First-principles data

| Crystal | Case | Functional | Remark | Stable charge with the Fermi level at the VBM of amorphous ZrO2 [e] | Stable charge with the Fermi level at the CBM of amorphous ZrO2 [e] |
|---|---|---|---|---|---|
| Al_Zr near the a-ZrO2/a-Al2O3 interface | site in the amorphous ZrO2 film, 1.3 Å off interface 1, CN = 7 (O) | HSE06 | one site in one model; shallow levels aren't counted | 2 | -1 |